[hybrid DFT (HSE06)] ZrNb2Mo (P4/mmm, #123), (110) surface plane, 6.8 Å film: D(E) averaged from about 0.2 eV below to about 0.2 eV above EF = 0.903 states/eV per atom
[DFT (r2SCAN)] ZrTa2WC4 (R3m, #160), (11-20) surface plane, 7.9 Å film: D(E) averaged from about 0.2 eV below to about 0.2 eV above EF = 0.398 states/eV per atom
[DFT-LDA] FePd2Cu (P4/mmm, #123), (110) surface plane, 7.7 Å film: D(E) averaged from about 0.2 eV below to about 0.2 eV above EF = 0.813 states/eV per atom, largest local spin magnetic moment μ_spin = 3.096 μ_B
[DFT (r2SCAN)] Ru2CoNi (R-3m, #166) (remark: doubtful): D(E) averaged from about 0.2 eV below to about 0.2 eV above EF = 1.031 states/eV per atom, Fermi-surface average of vF = 3.949 10⁵ m/s, spin polarisation of the electronic states near the Fermi level = 0.67 %, largest local spin magnetic moment μ_spin = 1.925 μ_B